First-principles data

Zn5MnO4(BO3)2 (Pmc21)
functional: r2SCAN+U
first-neighbor distance r(B–O): 1.35 Å
first-neighbor distance r(Zn–O): 1.87 Å
first-neighbor distance r(Mn–O): 1.95 Å

Co21Ge2B6 (Fm-3m)
functional: r2SCAN
first-neighbor distance r(Co–B): 2.05 Å
first-neighbor distance r(Co–Ge): 2.34 Å
nearest-neighbour Co–Co distance: 2.36 Å

V3Ni5Sb5 (C2)
functional: r2SCAN
first-neighbor distance r(V–Ni): 2.34 Å
first-neighbor distance r(Ni–Sb): 2.45 Å

BaPt2S4 (P21/m)
functional: r2SCAN
nearest-neighbour S–S distance: 2.09 Å
first-neighbor distance r(Pt–S): 2.33 Å
first-neighbor distance r(Ba–S): 3.18 Å

orthorhombic lithium hydrosulfide (No. 26)
functional: r2SCAN
first-neighbor distance r(H–S): 1.34 Å
first-neighbor distance r(Li–S): 2.49 Å

triclinic PbFe2P4O14 (No. 2)
functional: r2SCAN+U
first-neighbor distance r(P–O): 1.50 Å
first-neighbor distance r(Fe–O): 1.96 Å
first-neighbor distance r(Pb–O): 2.51 Å

triclinic Ti2O9P2 (No. 2)
functional: r2SCAN
first-neighbor distance r(P–O): 1.51 Å
first-neighbor distance r(Ti–O): 1.71 Å

orthorhombic gold(I) sulfide (No. 63)
functional: r2SCAN
first-neighbor distance r(Au–S): 2.32 Å

tetragonal CaTlKCl4 (No. 107)
functional: r2SCAN+rVV10
first-neighbor distance r(Ca–Cl): 2.63 Å
first-neighbor distance r(Tl–Cl): 2.92 Å
first-neighbor distance r(K–Cl): 3.02 Å

hexagonal Ga3PtMg3Si2 (No. 189)
functional: r2SCAN
first-neighbor distance r(Ga–Si): 2.54 Å
first-neighbor distance r(Pt–Ga): 2.61 Å
first-neighbor distance r(Mg–Pt): 2.69 Å

tetragonal Rh2Mg4Sr (No. 136)
functional: r2SCAN
first-neighbor distance r(Mg–Rh): 2.69 Å
first-neighbor distance r(Sr–Rh): 3.19 Å

monoclinic Cu3CoP4O16 (No. 6)
functional: r2SCAN+U
first-neighbor distance r(P–O): 1.50 Å
first-neighbor distance r(Cu–O): 1.80 Å
first-neighbor distance r(Co–O): 1.91 Å

monoclinic Bi2La4PTe (No. 10)
functional: r2SCAN+rVV10
first-neighbor distance r(La–P): 3.09 Å
first-neighbor distance r(La–Bi): 3.21 Å
first-neighbor distance r(La–Te): 3.23 Å

SrHfAs2 (R3m)
functional: r2SCAN+rVV10
first-neighbor distance r(Hf–As): 2.73 Å
first-neighbor distance r(Sr–As): 3.07 Å

cubic AuSrBaP (No. 216)
functional: r2SCAN+rVV10
first-neighbor distance r(Ba–Au): 3.32 Å
first-neighbor distance r(Sr–Au): 3.32 Å
first-neighbor distance r(Sr–P): 3.32 Å

tetragonal Pt2Ni (No. 141)
functional: r2SCAN
nearest-neighbour Pt–Pt distance: 2.64 Å
first-neighbor distance r(Ni–Pt): 2.65 Å